ScTe4 [P4/mcc], (101) surface, 9.7 Å film; HSE06; E$_{vac}$ − E$_{VBM}$: 5.40 eV